Simulation summary

heazlewoodite (Ni₃S₂) by DFT-LDA → density of states within about 0.4 eV of the Fermi level 0.419 states/eV per atom
rutile NbO₂ by DFT-LDA → density of states within about 0.4 eV of the Fermi level 0.466 states/eV per atom
S3 Se2 Ta2 Te3 W2 (P3m1, No. 156) by rVV10 → density of states within about 0.4 eV of the Fermi level 0.495 states/eV per atom
Co2 Fe1 (P6̄m2, No. 187) by WC → density of states within about 0.4 eV of the Fermi level 1.306 states/eV per atom, spin polarisation near the Fermi level -39.04 %, largest spin moment on one atom 2.325 μB
TiWC (P3m1) by DFT (r2SCAN) → density of states within about 0.4 eV of the Fermi level 0.356 states/eV per atom
Cu2 Nb1 Ru2 Ta1 Ti2 (Pmm2, No. 25), (2+2) SL by DFT (r2SCAN) → density of states within about 0.4 eV of the Fermi level 0.634 states/eV per atom
Mo3 W1 (P4/mmm, No. 123) by PBE+SOC → density of states within about 0.4 eV of the Fermi level 0.591 states/eV per atom
Ir1 Pt1 (P3̄m1, No. 164), (4+4) SL by DFT (PBEsol) → density of states within about 0.4 eV of the Fermi level 1.391 states/eV per atom
AgNiPdSn (P3m1) by DFT-LDA → density of states within about 0.4 eV of the Fermi level 0.478 states/eV per atom
Co2 Fe2 N1 (P4/mmm, No. 123) by DFT (PBE) → density of states within about 0.4 eV of the Fermi level 1.019 states/eV per atom, spin polarisation near the Fermi level -50.59 %, largest spin moment on one atom 2.370 μB
C1 Pb2 Sn1 (P3m1, No. 156) by rSCAN → density of states within about 0.4 eV of the Fermi level 0.464 states/eV per atom
Be2 Co1 Fe2 Ni1 Si2 (P4̄m2, No. 115), (1+1) SL by DFT-LDA → density of states within about 0.4 eV of the Fermi level 0.363 states/eV per atom